According to r2SCAN+rVV10, NaCuO2 (space group #12) has a bulk elastic modulus of 78 GPa.

According to DFT-r2SCAN, A15 V3Sn (space group #223) (spin polarization neglected) has a bulk elastic modulus of 175 GPa.

At the DFT-PBE level, V3Fe3B2C (space group P-62m) shows a bulk elastic modulus of 282 GPa.

According to DFT-r2SCAN, ThNCl (space group P4/nmm) has a bulk elastic modulus of 89 GPa.

At the DFT-r2SCAN level, Co2CuBe3 (space group P4/mmm) (no spin) shows a bulk elastic modulus of 189 GPa.

At the DFT-r2SCAN level, HfCo2B2 (space group #70) shows a bulk elastic modulus of 228 GPa.

At the DFT-PBE level, Rh2Pt3In6 (space group #123) shows a bulk elastic modulus of 123 GPa.

According to DFT-r2SCAN, TlMn2F6 (space group Fm-3m) has a bulk elastic modulus of 94 GPa.

At the DFT-r2SCAN level, FeSi2 (space group #12) shows a bulk elastic modulus of 175 GPa. Experiment gives FeSi2 (Cmce) a bulk modulus of 243.5 GPa.

At the r2SCAN+rVV10 level, HgZnGeSe4 (space group #82) shows a bulk elastic modulus of 43 GPa.

According to r2SCAN+U, MnO2 (space group #60) has a bulk elastic modulus of 229 GPa. Experiment gives MnO2 (phase not stated) a bulk modulus of 340 GPa (polycrystal, adiabatic, Birch-Murnaghan fit, initial density 4.31 g/cm3, shock-wave Hugoniot).

At the DFT-r2SCAN level, ZrNi2P2 (space group #139) shows a bulk elastic modulus of 189 GPa.

At the r2SCAN+rVV10 level, PbB2O3F2 (space group P21) shows a bulk elastic modulus of 102 GPa.

According to r2SCAN+rVV10, NaAgCrO4 (space group #63) has a bulk elastic modulus of 61 GPa.

At the r2SCAN+rVV10 level, Ba2PtTe (space group #225) shows a bulk elastic modulus of 43 GPa.

At the DFT-r2SCAN level, RbSb(BO3)2 (space group #166) shows a bulk elastic modulus of 68 GPa.

At the DFT-r2SCAN level, NaPdPtZn3 (space group #20) shows a bulk elastic modulus of 65 GPa.

At the DFT-r2SCAN level, Gd2RhIr (space group #225) shows a bulk elastic modulus of 121 GPa.

At the DFT-r2SCAN level, UMoB4 (space group #65) shows a bulk elastic modulus of 231 GPa.

At the DFT-r2SCAN level, LiMg2NCl2 (space group #164) shows a bulk elastic modulus of 70 GPa.

At the r2SCAN+rVV10 level, Na4Be3Si3As2 (space group #25) shows a bulk elastic modulus of 48 GPa.

At the DFT-r2SCAN level, shandite-type Pd3Pb2Se2 shows a bulk elastic modulus of 64 GPa.

At the r2SCAN+rVV10 level, Cs2UO4 (space group #139) (spin polarization neglected) shows a bulk elastic modulus of 56 GPa.

According to DFT-r2SCAN, Li2MnNi4Ga3 (space group R-3m) has a bulk elastic modulus of 116 GPa.

At the r2SCAN+U level, Mn11SiO24 (space group Cmmm) shows a bulk elastic modulus of 253 GPa.

According to DFT-PBE, ScTi2B6 (space group P6/mmm) has a bulk elastic modulus of 230 GPa.

According to DFT-r2SCAN, YRu2 (space group #227) has a bulk elastic modulus of 177 GPa.

According to DFT-r2SCAN, EuCoGa5 (space group #123) has a bulk elastic modulus of 84 GPa.

According to DFT-PBE, CeCo2Be2 (space group I4/mmm) has a bulk elastic modulus of 117 GPa.

According to DFT-r2SCAN, TiRh3H (space group Pm-3m) has a bulk elastic modulus of 251 GPa.

At the DFT-r2SCAN level, LuNi4Cd (space group #216) shows a bulk elastic modulus of 154 GPa.

At the r2SCAN+rVV10 level, LaAgHgAs2 (space group P3m1) shows a bulk elastic modulus of 73 GPa.